DFT results

CdSn₂S₃ (Cmmm, #65)
functional: r2SCAN+rVV10
density: 5.423 g/cm3
average nearest-neighbor distance ⟨d_NN⟩: 2.787 Å
a: 5.680 Å
lattice constant b: 16.94 Å
cell length c: 5.678 Å

ZrS₂I₂ (P-1, #2), (001) plane strained biaxially by +1.5%
functional: SevenNet-0+D3(BJ) (machine-learned potential)
E(ε) − E(0): 1.913 meV atom⁻¹
mean in-plane stress σ_∥ (positive = tensile): 0.696 GPa